Within r²SCAN+D3(BJ), orthorhombic RuNO$_2$F$_6$ in Cmmm, #65 (under 4.5 GPa pressure) is found to have a maximum local spin moment of 1.805 Bohr magnetons.
rhombohedral CrSbF$_6$ in R$\bar{3}$, #148 was studied in rev-vdW-DF2+U, where its maximum local spin moment equals 2.890 Bohr magnetons.
AgCu2AlO4 in I-42m was studied in r²SCAN+rVV10, where its maximum local spin moment equals 0.677 Bohr magnetons.
rhombohedral CdMn$_2$SnO$_6$ in R3, #146 was studied in OFR2, where its maximum local spin moment equals 4.378 Bohr magnetons.
triclinic AgMnInTe$_3$ in P1, #1 was studied in hybrid DFT (HSE06), where its maximum local spin moment equals 4.603 Bohr magnetons.
Within LC-ωPBE, NiV2O6 in C2/m is found to have a maximum local spin moment of 1.702 Bohr magnetons.
trigonal NaScMnCl$_6$ in P312, #149 was studied in hybrid DFT (HSE06), where its maximum local spin moment equals 4.623 Bohr magnetons.
NbAl2Mn3 in P4/mmm (on the lattice of HfAl2Mn3) was studied in rev-vdW-DF2+SOC (remark: doubtful: the result may owe much to the strain of another method's geometry), where its maximum local spin moment equals 2.880 Bohr magnetons.